DFT (PBEsol) predicts that a (001)-oriented SnGeO4 surface [I4_1/a] (8.0 Å film) has a calculated lowest direct bandgap of 1.356 eV.
DFT (PBEsol) predicts that neutral Zn on the Cd site (ZnCd) (site 2 of 2) in CdZn2O3 [Cm] (36-atom cell, from the pure elements) has a defect formation enthalpy ΔH_f of -1.0 eV.
r2SCAN+D3(BJ) gives a sheet of MoSeTe [R3m] (1 layer) a hole eff. mass (directional harmonic avg.) of 0.761 mₑ.
PET-MAD-S 1.6 (machine-learned potential) gives a neutral Ta monovacancy (VTa) in TaC [F-43m] (32-atom cell, C-rich) a defect formation enthalpy ΔH_f of 3.9 eV.